Computed values

Formula	Space group	System	Functional	Remark	Result	lab value
Ag2CdGeTe3S	P1	-	DFT-PBEsol	-	energy of mixing ΔE_mix (reference states: Ag₂CdGeTe₄ and Ag₂CdGeS₄, both in space group I4̄) 15.48 meV atom⁻¹	-
orthorhombic LuScHfO₅	Cmc2₁, no. 36	-	DFT-HSE06	-	calculated maximum gap around the Fermi energy 6.395 eV; calculated energy gap between occupied and unoccupied states 6.395 eV	-
rhombohedral lanthanum aluminate	-	-	DFT-HSE06	-	a-axis lattice constant 5.359 angstrom; c-axis lattice parameter 13.07 angstrom; crystal density 6.559 g/cc; average nearest-neighbor distance ⟨d_NN⟩ 2.019 angstrom; mean interatomic distance between aluminum and its 6 nearest neighbouring atoms 1.901 angstrom	a = 3.791 Å (perovskite, 298 K, pseudocubic), density = 6.51 g/cm³ (rhombohedral perovskite)
TiIrGa5	P4/mmm	Si substituting for Ga (11-fold site), 5% Si	DFT-HSE06	-	average DOS within approximately ±0.4 eV of the Fermi level 0.336 states/eV per atom	-
KAlTi2O6	C2/c	-	DFT-PBEsol	without LO-TO splitting	top zone-centre optical mode 933 1/cm	-
trigonal In₈P₅As₃	P3m1, no. 156	neutral V_In (site 3 of 8), 48-atom supercell	HISS	doubtful	total spin moment m_s of the cell 0.500 μ_B; largest atomic spin magnetic moment 0.547 μ_B	-
monoclinic Ga₄AlAsSb₄(010)	Cm, no. 8	8.5-Å-thick slab	HISS	-	electron affinity χ 3.79 eV	-
orthorhombic CuTl₂PbN₆O₁₂	Fmmm, no. 69	-	DFT-r2SCAN	doubtful: the average over energy may be far from the value at the Fermi level itself, and can even change the other way	average DOS within approximately ±0.4 eV of the Fermi level 0.097 states/eV per atom; spin polarisation near the Fermi level -79.50 %	-
monoclinic CoSI	C2/m, no. 12	nanosheet, 1 ML	r2SCAN+rVV10	-	electron affinity χ 4.50 eV	-
Ga4Al2P3Sb3	P3m1	neutral Ga vacancy (site 2 of 4), 36-atom cell	DFT-r2SCAN	doubtful: the moment doesn't fit the electron count, so bands are partly filled on this k-mesh	total spin moment m_s of the cell 0.734 μ_B; largest atomic spin magnetic moment 0.071 μ_B	-
Ba4Pt8As3P	C222	-	DFT-r2SCAN	-	mean interatomic distance between arsenic and its 4 nearest neighbouring atoms 2.418 angstrom	-
Ru3PtNi2	Pmma	(100) surface, 5.6 Å film	HSEsol	-	calculated E_gap 0.00 eV	-
RuB	Immm	(100) surface, 5.8 Å film	DFT-HSE06	-	average DOS within approximately ±0.2 eV of the Fermi level 0.221 states/eV per atom	-
monoclinic Pd₈AuIn₂(001)	C2/m, no. 12	12.1-Å-thick slab	HISS	doubtful: it includes the strain energy of another functional's geometry	surface formation energy 1.44 J/m2	-
Ba2P	Fd-3m	(001) surface, 13.1 Å film	DFT-PBEsol	-	surface formation energy 0.32 J/m2	-
Mg3Cd2HgTe6	Cm	neutral Te vacancy (site 6 of 6), 36-atom cell	DFT-r2SCAN	-	calculated maximum gap around the Fermi energy 1.470 eV; calculated energy gap between occupied and unoccupied states 1.470 eV	-
tetragonal Ag₄Cu(100)	P4/nmm, no. 129	4.3-Å-thick slab	DFT-PBEsol	doubtful: the cell's symmetry or starting geometry may have kept it from a lower structure	work function 4.39 eV	-
Ba₃Ag₂Sn₂	-	slab cut parallel to the (001) plane, thickness ≈ 8 Å, indices referred to the ordered cell, Si substituted for the outermost Sn	HSEsol	-	calculated E_gap 0.00 eV	-
Sn2GeSi11	P1	Ga substituting for Sn (next to 2 Si and 2 Sn), 1 in 4	DFT-r2SCAN	-	a-axis lattice constant 3.869 angstrom; lattice parameter b 8.902 angstrom; c-axis lattice parameter 9.718 angstrom; mean dopant–neighbour distance over the 4 closest atoms 2.511 angstrom; volumetric strain based on volume per atom -1.618 %	-
ZrS2	R-3m	sheet, 3 layers	r2SCAN+D3(BJ)	-	CBM effective mass 0.51 m_0	-
tetragonal Nb₅W₄Al	P4/mmm, no. 123	-	DFT-PBEsol	-	mean atomic volume 16.5 Å³ per atom	-
tetragonal BeTl₂SiTe₄(100)	I4̄2m, no. 121	8.3-Å-thick slab	DFT-r2SCAN	-	electron affinity χ 4.78 eV	-
hexagonal Y₂LuScO₆(112̄0)	P6̄m2, no. 187	5.4-Å-thick slab	DFT-r2SCAN	-	electron affinity χ 1.55 eV	-
ilmenite-type sodium manganese trichloride	-	neutral Clᵢ, 30-atom supercell	HLE17	-	calculated maximum gap around the Fermi energy 2.395 eV; calculated energy gap between occupied and unoccupied states 0.000 eV	-
trigonal Y₃Pd₂Zn	P3̄m1, no. 164	neutral V_Y (next to 7 Pd, 6 Y and 1 Zn), 36-atom supercell	GAM	-	average DOS within approximately ±0.4 eV of the Fermi level 0.766 states/eV per atom	-
tetragonal GdPtSi(100)	I4₁md, no. 109	8.2-Å-thick slab	DFT-PBEsol	-	work function 3.66 eV	-
monoclinic Sc₆As₄TeS	C2/m, no. 12	-	DFT-PBEsol	-	ΔH_f -1.50 eV atom⁻¹	-
Zr2ZnAl	-	(100) film, about 11 Å thick ({110} on the underlying tetragonal axes), with Ga for the outermost Al	vdW-DF2	-	average DOS within approximately ±0.2 eV of the Fermi level 0.991 states/eV per atom	-
tetragonal NiCu₆Zn	P4/mmm, no. 123	Ag_Cu (site 1 of 2), 1 in every 24 substituted	r2SCAN+rVV10+SOC	-	average DOS within approximately ±0.4 eV of the Fermi level 0.352 states/eV per atom	-
hexagonal copper diselenide (CuSe₂)	P6₃/mmc, no. 194	(0001) surface plane, 9.7-Å-thick slab	DFT-PBEsol	-	average DOS within approximately ±0.2 eV of the Fermi level 0.903 states/eV per atom	-
tetragonal MgHfZrZn	P4mm, no. 99	-	r2SCAN+SOC	-	average DOS within approximately ±0.4 eV of the Fermi level 0.681 states/eV per atom	-
tetragonal In₄GaAs₄Sb(100)	I4̄m2, no. 119	8.6-Å-thick slab	DFT-PBEsol	-	E_vac − E_VBM 4.66 eV	-